Calculated properties

| Formula | Space group | System | Functional | Remark | Result |
|---|---|---|---|---|---|
| β-Ga2O3 | #12 | technetium substitutional on gallium, Ga site, CN = 6 (O), d_avg = 2.00 Å, M = 2 μB (q = +2), 3 μB (q = +1) | HSE | the host also self-traps holes; such barriers missed their lab check, and real ones can be far lower | E_b,p (classical, CC diagram, q = +1 before capture) 0.00 eV; hole capture barrier from Marcus theory (initial charge state +1) 0.00 eV |
| gaseous WF4(NH2)⁺ | - | cation of: amidotetrafluorotungsten | ωB97M-V//ωB97X-D3(BJ) | - | ground-state spin multiplicity (2S + 1) 1 |
| splitting of Ta(CH2)(CH3)2Cl2* into Ta(CH3)2Cl2* and CH2* on the TaSi2(10-12) surface with silicon as the outermost layer | - | - | optB88-vdW//rev-vdW-DF2 | the same calculation in rev-vdW-DF2 missed its lab check; the barrier may be far too high, as the path may not begin at the reactant's lowest pose | activation barrier relative to the adsorbed reactant 0.82 eV |
| gas-phase negative ion formation via e⁻ + RuCl2Br → RuCl2 + Br⁻ | - | - | ωB97M-V//ωB97X-D3(BJ) | not checked against measurements | thermodynamic energy threshold E_thr at 0 K -1.49 eV |